Computed values

Task: estimate the r²SCAN+rVV10 result for the band of the antisymmetric C-H stretch of CH3 bonded to C (2 modes per cell) at the reacting site after the step O-H* + SiMe3(OEt) → O-SiMe2(OEt)* + CH4 on amorphous SiO2 with 4.1 OH per nm² (1.5 nm² cell) (remark: one small patch, and a learned potential made the glass; the product may have lower forms).
Answer: mean length of the stretching bonds 1.092 Å and Cartesian force constant between the bond's two atoms (along the bond) 30.1 eV/Å²